Calculated properties

| crystal | space group | case | functional | substitutional energy [eV] |
|---|---|---|---|---|
| Nb3WCN3 | P3m1 | O substituting for N (site 1 of 3), 1 in 12 | r²SCAN | -1.56 |